Simulation summary

When a neutral Pd vacancy (next to 8 Pd and 4 Y) in CaYPd6 (P4/mmm) (32-atom cell, from the pure elements) is calculated with r2SCAN+SOC (remark: doubtful: it includes the strain energy of another functional's geometry), the defect formation energy is 1.37 eV.

We ran hybrid DFT (HSE06) on Zn2Au2Pd (R-3m, No. 166) and found that its electronic DOS in a window of about ±0.4 eV centered on the Fermi energy is 0.201 states/eV per atom.

We ran MACE-MPA-0 (machine-learned potential) on Mg2RhNiSb2 (Ibam) and found that its mean atomic volume is 19.4 Å^3/atom.

When substitutional nitrogen on the oxygen site (next to 3 Ga) in Ga2InScO6 (Cm, No. 8) (1 in every 18 substituted) is calculated with DFT (r2SCAN), the ΔE_sub is 4.41 eV.

We ran DFT (PBEsol) on NiPtFe2(11-20) (R-3m, No. 166) (7.8 Å thick) and found that its electronic DOS in a window of about ±0.2 eV centered on the Fermi energy is 0.956 states/eV per atom, its DOS spin polarization near E_F is -62.60 % and its largest on-site spin moment is 3.001 Bohr magnetons.

When the (100) surface of Nb2IrSi2 (P4/mbm) (9.2 Å film) is calculated with DFT (r2SCAN), the electron work function is 4.30 eV.

When a neutral magnesium monovacancy in Al8MgSr3 (R3m, No. 160) (48-atom supercell) is calculated with hybrid DFT (HSE06), the electronic DOS in a window of about ±0.4 eV centered on the Fermi energy is 0.450 states/eV per atom.

When Bi3In4SbS8 (R-3m, No. 166) is calculated with DFT (r2SCAN), the electronic DOS in a window of about ±0.4 eV centered on the Fermi energy is 0.152 states/eV per atom.